DFT results

When interstitial B at the Σ11 (113)[1-10] symmetric tilt grain boundary in L12 Al3Sc (0.9 solute atoms per nm²) is calculated with DFT-r2SCAN (remark: not checked against measurements), the ΔE_seg, most stable site, referenced to the like site in bulk Al3Sc (negative for binding) is -1.52 eV.